compound  symmetry  case  experiment  method  remark  result
Ga2AlAsSb2  I-4m2  -3% uniaxial strain along [110]  -  DFT-r2SCAN  -  volume 21.7 Å³/atom
Pd<sub>2</sub>V  #71  ε_[001] = -2.4%, uniaxial  -  MEAM (force field)  -  energy relative to the unstrained cell 5.675 meV/atom; uniaxial stress, positive in tension -5.558 GPa
V<sub>2</sub>TiBaO<sub>8</sub>  #164  -  -  DFT-PBEsol  -  shear modulus (Hill average) 33.60 GPa; Young's modulus (Hill average) 87.90 GPa; elastic constant C11 149.9 GPa; elastic constant C12 76.88 GPa; elastic constant C13 39.81 GPa
ZnCuAgGeTe<sub>4</sub>  #82  -  -  EV93  -  density of states within about 0.2 eV of the Fermi level 0.061 states/eV per atom
RePtTi<sub>2</sub>  #123  -  -  DFT-PBEsol  -  density of states within about 0.2 eV of the Fermi level 0.626 states/eV per atom; mean Fermi velocity 4.052 10⁵ m/s; Drude plasma energy (mean over directions) 4.707 eV; Drude plasma energy (in the basal plane) 4.300 eV; Drude plasma energy (along c) 5.431 eV; resistivity times mean free path, ρλ (mean over directions) 10.52 10⁻¹⁶ Ω m²
BeCdGe2As4  I-42m  -  -  PET-OMat-S (machine-learned potential)  without LO-TO splitting  top optical phonon 500 cm-1
Al<sub>2</sub>Cs<sub>2</sub>P<sub>2</sub>S  #12  -2% (001) biaxial strain  -  HSE12s+SOC  without LO-TO splitting  top optical phonon 466 cm-1
ScLiSTe  R-3m  -  -  DFT-PBEsol  -  energy of formation -1.40 eV/atom
LaBiAl2O6  Imm2  -  -  DFT-PBEsol  -  mean electronic relative permittivity 5.752; long-wavelength refractive index (mean over directions) 2.398
FeLaSr<sub>2</sub>O<sub>6</sub>  #225  -  -  HSEsol  not the ground state  mean electron mass 0.97 m_e
monoclinic Y<sub>2</sub>O<sub>3</sub>  -  shear strain of +3.38% between the [100] and [010] directions  unstrained Y2O3 (B, C2/m): refractive index 1.97 (at 589 nm); unstrained Y2O3 (Ia-3): electronic permittivity 3.64  DFT-r2SCAN  -  lowest optical phonon at the zone centre (negative if imaginary) 91.23 cm⁻¹; mean electronic relative permittivity 4.038; long-wavelength refractive index (mean over directions) 2.010
In<sub>2</sub>RhPd  #225  -  -  BEEF-vdW  -  lowest optical phonon at the zone centre (negative if imaginary) 97.00 cm⁻¹
ordered In<sub>0.5</sub>Ga<sub>0.5</sub>Sb  #115  shear strain of +3.6% between the [110] and [001] directions  -  DFT-r2SCAN  -  mean distance to the nearest neighbour 2.719 Å; shortest distance from Sb to its first shell of neighbours 2.672 Å; longest distance from Sb to its first shell of neighbours 2.826 Å
ZnAg<sub>3</sub>La<sub>4</sub>  #123  at a pressure of 8 GPa  -  DFT-HSE06  -  lowest optical phonon at the zone centre (negative if imaginary) 46.34 cm⁻¹
NiAs-type AlP  -  -  -  DFT (LDA)  -  volume 15.6 Å³/atom
Bi<sub>6</sub>Mg<sub>4</sub>O<sub>13</sub>  #38  -  -  DFT-PBEsol  -  elastic Debye temperature 269.1 K